DFT results

AlN, hafnium-magnesium pair (Hf(Al)–Mg(Al)), charge +1, spin 1/2, about Cs symmetry, nucleus: Al with 4 N at 1.87 to 1.91 Å, 1.91 Å from the atom with the most spin, mean of 2 alike / DD-PBE0 on HSE06 geometries (remark: the isotropic part lacks core polarization) / isotropic component of the aluminum-27 hyperfine interaction: -26.0 MHz / ²⁷Al anisotropic hyperfine constant b (A∥ = a + 2b): 1.04 MHz